| Crystal | Space group | measured | Theory | Net magnetic moment [μB per atom] |
|---|---|---|---|---|
| CsRbFeCl4 | P-1 | - | r2SCAN+U+rVV10 | 0.0 |
| Rb2TlPuSe4 | P2/m | - | r2SCAN+rVV10 | 0.6 |
| Li5MnO4 | P-1 | - | r2SCAN+U | 0.0 |
| V2AlB6 | P6/mmm | - | r2SCAN | 0.0 |
| CaPuO4 | R-3m | - | r2SCAN+U | 0.0 |
| CoNi | Pmmn | Co0.5Ni0.5 (alloy, Fm-3m): saturation moment per atom = 1.14 μB | r2SCAN | 1.3 |
| CoPd6Zn | P4/mmm | - | r2SCAN | 0.4 |
| Sc13In2 | P-1 | - | r2SCAN | 0.3 |
| Cu5FeS4 | Pm | - | r2SCAN | 0.0 |
| RbUWO6 | Imma | - | r2SCAN+U | 0.0 |
| Ba3Al2MoO8 | P-3m1 | - | r2SCAN+U | 0.0 |
| NpPt6B2 | P6/mmm | - | r2SCAN | 0.0 |